compound; space group; functional; computed min. direct gap [eV]; computed electronic band gap Eg with SOC included [eV]
PbTi3O7; P21/m; DFT-HSE06; 3.63; 3.30